Simulation summary

When Be2SeS in Cmmm is calculated with SCAN, the harmonic mean of the directional hole effective masses is 0.597 m_e and the mixing enthalpy with respect to P42/mnm BeS and P42/mnm BeSe is 7.463 meV per atom.